optB88-vdW//r²SCAN+rVV10 predicts that an inhibitor layer of trimethoxy(phenyl)silane (bound by SiPh(OMe)3 + H* → SiC8H11O2* + CH4O) on amorphous Al2O3 with 7.2 OH per nm² (1.11 nm² cell) (remark: r2SCAN+rVV10 missed its lab check on layers' densities and losses; one patch of a glass that a learned potential made; sensitive to the site; the full layer is bonded otherwise than a lone molecule; the slab has a lower form) has a maximum coverage before sites run out or added molecules gain over 0.7 eV less than the first of 1.8 molecules per nm².
transition-state theory on optB88-vdW//r²SCAN+rVV10 predicts that HfCl4 adsorbed on a full inhibitor layer of 1,3-dimethylimidazol-2-ylidene (bound by IMe + H* → C5H9N2*; 0.8 per nm²) on amorphous HfO2 with 6.7 OH per nm² (1.19 nm² cell, gas at 10 Pa) (remark: not checked against measurements; one patch of a glass that a learned potential made; with estimated vibrations) has a log10(θ) at adsorption-desorption equilibrium for the intact molecule, 250 °C, reactions ignored of 0.0.
rev-vdW-DF2//r²SCAN+rVV10 gives the reaction O-H* + MoO2Cl2 → O-MoO2Cl* + HCl at a full inhibitor layer of (dimethylamino)dimethyl(3,3,3-trifluoropropyl)silane (bound by SiMe2(C2H4CF3)(NMe2) + H* → SiC5H10F3* + C2H7N; 2.1 per nm²), less one molecule per cell, on amorphous SiO2 with 4.1 OH/nm² (1.45 nm² supercell) (remark: not checked against measurements; one patch of a glass that a learned potential made; the slab has a lower form) an E_TS relative to the separated reactants of 0.22 eV, an E_TS − E_IS, with the adsorbed state as initial state (IS) of 0.84 eV, a reaction energy from the separated reactants to the adsorbed products of 0.01 eV and an E(separated products) − E(separated reactants) of 0.02 eV.
r²SCAN+rVV10 predicts that tetrakis(tert-butoxo)hafnium adsorbed on (0001)-oriented Ru with a (2×2) superstructure of hcp-bound O (one O per four surface Ru atoms) (1.76 nm² supercell) (remark: not checked against measurements; includes a rearrangement of the surface) has an energy of molecular adsorption, with negative values meaning bound of -2.30 eV.
transition-state theory on rev-vdW-DF2//r²SCAN+rVV10 gives bis(cyclopentadienyl)ruthenium adsorbed on Si(100)-(2×1), with one NH2 and one H on each dimer, and every NH2 on the same side of the row (1.18 nm² cell, gas at 10 Pa) (remark: not checked against measurements) a log10(θ) at adsorption-desorption equilibrium for the intact molecule, 250 °C, reactions ignored of -7.5.
r²SCAN+rVV10 gives RuO4 adsorbed on a full inhibitor layer of butyltrihydroxysilane (bound by Si(nBu)(OH)3 → SiC4H11O3* + ½ H2; 5.6 per nm²) on bare TiN(100) (1.78 nm² cell) a shortest distance from the molecule's O to an inhibitor's H of 2.30 angstrom, a precursor Ru height relative to the top of the undisturbed layer (highest heavy atom) of 2.3 angstrom and a net Bader charge of the adsorbed molecule of -0.40 e.
optB88-vdW//r²SCAN+rVV10 predicts that the reaction CH3S* + H2O → MeSH + OH* at a full inhibitor layer of methanethiol (bound by MeSH → CH3S* + ½ H2; 8.1 per nm²) on bare tungsten(110) (1.48 nm² supercell) (remark: r2SCAN+rVV10 missed its lab check on layers' densities and losses) has an overall reaction energy, separated reactants to separated products (annealed surface) of 0.50 eV.
HSE06-D3(BJ)//r²SCAN+rVV10 predicts that the reaction O-H* + MoCl5 → O-MoCl4* + HCl on Si0.5Ge0.5(100), with OH on each dimer's Si and H on its Ge, on alternate sides of the row (1.22 nm² cell) (remark: not checked against measurements; one random arrangement of the alloy) has a reaction energy from the separated reactants to the adsorbed products of -1.38 eV, an E(separated products) − E(separated reactants) of -1.08 eV and a desorption energy of the gaseous by-product of 0.30 eV.
transition-state theory on r²SCAN+rVV10 gives bis(N,N'-diisopropylacetamidinato)cobalt adsorbed on bare copper(111) (1.48 nm² supercell) (remark: a lower, reacted state exists; the adsorbed molecule has a nearly broken bond) an Arrhenius activation energy E_a,des for desorption of the intact molecule, T = 250 °C of 2.02 eV, a log₁₀ of the Arrhenius prefactor for desorption of the intact molecule, in s⁻¹, at 250 °C of 23.2, a log10(k_des/s⁻¹) for molecular desorption at 150 °C of -0.9, a log10(k_des/s⁻¹) for molecular desorption at 250 °C of 3.7, a log10(k_des/s⁻¹) for molecular desorption at 350 °C of 6.8 and a log10(k_des/s⁻¹) for molecular desorption at 450 °C of 9.0.
optB88-vdW//r²SCAN+rVV10 gives the reaction O-[C4H12NSi]* + MoO2Cl2 → O-MoO2Cl* + [C4H12NSi]Cl at a full inhibitor layer of bis(dimethylamino)dimethylsilane (bound by SiMe2(NMe2)2 + H* → SiC4H12N* + C2H7N; 2.0 per nm²), less one molecule per cell, on amorphous MoO3 with 4.1 × 10¹⁴ OH/cm² (model of Mo native oxide) (1.46 nm² supercell) (remark: not checked against measurements; one patch of a glass that a learned potential made) an E_TS relative to the separated reactants of 0.66 eV, an E_TS − E_IS, with the adsorbed state as initial state (IS) of 1.50 eV, a reaction energy from the separated reactants to the adsorbed products of -0.24 eV and an E(separated products) − E(separated reactants) of 0.75 eV.